At the DFT (r2SCAN) level, MgZnO2 (Pmc21) with 6.25% of the Zn sites occupied by Ga (1.3×10²¹ cm⁻³) (ordered alloy, periodic dopants in charge state q = 0, undoped lattice parameters from r2SCAN) (remark: not checked against measurements) shows a change from spin-orbit coupling in the Fermi level's depth in the band (undoped host with as many electrons in rigid bands) of 0.000 eV.
According to ωB97M-V/SMD//B3LYP-D4, H3O⁺-assisted cleavage of the Y–O bond by HF in water for the YF2(H2O)-OY(OH)2(H2O) cluster model of Y2O3 (3 extra explicit H2O, [preassociated etchant] = 1 M, via initial coordination of the entering group to the metal) (remark: this method missed its lab check; the change with temperature is unreliable; the metal has fewer neighbors than in many solids, so may react far more easily than its film; the metal may hold too few waters; ωB97M-V's barriers on metals are below measured ones; forms with a further bridge, which can be much lower, were left out) has a log10 of the Eyring rate per bond in s⁻¹ (80 °C, 1 mol/L of preassociated etchant) of 5.9.
At the rev-vdW-DF2 level, the reaction Si3H8* → SiH3SiHSiH3* + H* on Si-terminated NbSi2(10-12) precovered with 5.2 I per nm² (1.53 nm² cell) (remark: this method missed its lab check on clean surfaces' barriers; the layer rearranges into a higher form than its reference, and a lower one may exist; it binds differently on the clean surface) shows an energy of the transition state less that on the clean surface, both relative to the gas of 1.17 eV.
At the LAK on r2SCAN geometries level, an O atom (bonded to 1 In and 2 Ga at 1.83 to 2.17 Å) in amorphous InGaO_x (In/Ga = 3/1) (defect-free, melt-quenched sample 6) (remark: such values missed their lab check; a learned potential made the glass) shows a quadrupole coupling C_Q of ¹⁷O of 4.24 MHz.
According to hybrid DFT (HSE06), Sb on the Y site in cubic Y2O3 (Ia-3, no. 206) (6-fold O-coordinated Y site, mean distance 2.28 Å, total magnetic moment 1 μB for q = -3 and 0 μB for q = -4) (remark: it has rearranged away from the named sites; one charge is never the lowest (negative U); the same atoms are lower as another defect; such values missed their lab check) has a relaxation energy (charge -3, from the geometry of charge -4) of 1.00 eV, a Huang Rhys factor (charge -3, from the geometry of charge -4) of 34, an effective phonon energy (charge -3, along the -3/-4 configuration coordinate) of 24 meV, a relaxation energy (charge -4, from the geometry of charge -3) of 1.06 eV, a Huang Rhys factor (charge -4, from the geometry of charge -3) of 33 and an effective phonon energy (charge -4, along the -3/-4 configuration coordinate) of 27 meV.
According to r2SCAN+rVV10, the reaction (O)2BCl* + H2O → (O)2B(OH)* + HCl (co-reactant's ligand exchange; following O-H* + BCl3 → O-BCl2* + HCl and then O-H* + O-BCl2* → (O)2BCl* + HCl; the grafted B is bonded to two O of the surface) on amorphous SiO2 surface with 4.1 OH groups per square nanometer (periodic cell with a 1.45 nm² cross section) (remark: one patch of a glass that a learned potential made; so low a frequency is only rough) has a lower bound on the transition state's imaginary frequency of 192 cm-1.
At the dielectric-dependent range-separated hybrid r2SCAN level, OH on S's site in free-standing monolayer MoSSe (Janus 2H) (remark: depends on the cell's size; a charge is only barely stable; such values missed their lab check) shows a transition level above valence band (0/-1) of 2.46 eV, a transition level below conduction band (0/-1) of 0.14 eV and a transition level relative to the vacuum level (0/-1) of -3.88 eV.
At the DFT (r2SCAN) level, interstitial H near the interface of amorphous Al2O3 on ZnO(11-20) (4.2 Å into the amorphous Al2O3 from interface 2, bonded to 1 O at charge +1, bonded to 1 Al at charge -1, Fermi level at the VBM of ZnO, against H2 molecules) (remark: one site in one model; includes a wider rearrangement of the stack; not checked against measurements) shows a formation energy (charge -1) of 2.87 eV.
According to LAK with a full core hole on r2SCAN geometries, an O atom (neighbours In at 2.01 Å (which has 4 O), In at 2.14 Å (5 O), In at 2.24 Å (6 O); 2.52 Å from the defect) at an O vacancy (charge 0; the missing O was bonded to 2 In and 1 Ga; nearest metals In at 1.6 Å, Ga at 1.7 Å, In at 2.2 Å, In at 3.1 Å and Zn at 3.5 Å) in amorphous In-Ga-Zn-O (In:Ga:Zn = 3:1:1) (smeared by 1 eV, energy axis anchored to the peak position measured for ZnO) (remark: not checked against measurements; a learned potential made the glass) has a peak cross-section of the O K-edge absorption (1st of 3 peaks) of 1.03 Mb, a peak cross-section of the O K-edge absorption (2nd of 3 peaks) of 0.45 Mb and a peak cross-section of the O K-edge absorption (3rd of 3 peaks) of 0.52 Mb.
At the r2SCAN molecular dynamics level, the recoil ejection of Br from the surface of monoclinic HfO2(-111) with a hydroxylated surface of 2.3 μ1-OH and 2.3 bridging OH per nm², in which 0.8 OH per nm² were replaced by Br (topmost Br, bonded to 3 Hf atoms of the slab, initial velocity along the outward normal, 1.31 nm² supercell, T = 0 K) (remark: not checked against measurements) shows an outward kinetic energy left to the Br once it has escaped (estimated after a recoil of 5.966 eV) of 0.45 eV and an outward kinetic energy left to the Br once it has escaped (estimated after a recoil of 7.398 eV) of 1.83 eV.
At the PBEsol on r2SCAN+rVV10 geometries level, a wurtzite Zn0.67Mg0.33O(0001) capacitor with Re(0001) electrodes under short-circuit boundary conditions (monodomain film with 8 cation planes, chemically ordered with the minority cation in zigzag chains, lattice mismatch taken up by straining the hcp Re) (remark: not checked against measurements; an interface reacted; a band edge is near the Fermi level in r2SCAN+rVV10, so carriers may spill into the film) shows an out-of-plane electric field in the film (negative if it opposes the polarization) of 4.4 MV/cm.
According to BEEF-vdW on rev-vdW-DF2 geometries, an ordered monolayer of the carboxylic acid C9H18O2 (R-COOH → RCOO* + ½ H2, R = octyl) on clean Ru(10-10) (1-molecule cell, 4.36 molecules/nm²) (remark: not checked against measurements) has a reaction energy per molecule (from the uncoated surface and the gas, negative if favourable) of -2.07 eV and a work function of the uncoated surface of 4.96 eV.
According to DD-PBE0 on HSE06 geometries, Al on the Si site neighboring Al on the Si site in beta-Si3N4 (charge -1, spin 1/2, about Cs symmetry, nucleus: Si with 4 N at 1.69 to 1.75 Å, 4.32 Å from the atom with the most spin, mean of 2 alike) has a net spin on the atom (in its Voronoi cell) of 0.000 electrons.
According to r2SCAN+rVV10, the etch step *Cu + *OH + HCl(g) → *Cu-Cl + H2O(g) (HCl turning OH into H2O; once the site has reacted with 1 HCl) on bare (111) surface of Cu2O (periodic slab with a lateral area of 1.24 nm²) (remark: other bonds change too; the saddle covers only a later part of the step; the surface is metastable, as it has a lower form; so low a frequency is only rough) has a lower bound on the transition state's imaginary frequency of 56 cm-1.
According to optB86b-vdW on r2SCAN geometries, Sb diffusion via vacancies in cubic ZrC (Fm-3m, no. 225) (Zr-site species + V_Zr pair, chemical-potential range cut off by elemental precipitation or spontaneous vacancies, stability against other compounds not imposed) (remark: the same calculation in r2SCAN missed its lab check; a lower path may be missing; diffusion in real samples may be far faster) has an activation energy of diffusion with equilibrium vacancies (Zr-rich) of 10.24 eV and an activation energy of diffusion with equilibrium vacancies (C-rich) of 9.05 eV.
According to harmonic transition-state theory on RPBE//rev-vdW-DF2, the reaction SiHCl3* → SiHCl2* + Cl* on Si-terminated CoSi2(111) precovered with 2.7 Me-amd per nm² (1.49 nm² cell, Me-amd: N,N'-dimethylacetamidinate) (remark: the layer has a lower arrangement that the search missed; the barrier may be too low, as DFT didn't follow the whole path; the reactant is unbound in this method, so this means little) has a log10 of the forward rate constant in s⁻¹ (200 °C) of 1.3, a log10 of the forward rate constant in s⁻¹ (300 °C) of 3.5 and a log10 of the forward rate constant in s⁻¹ (400 °C) of 5.0.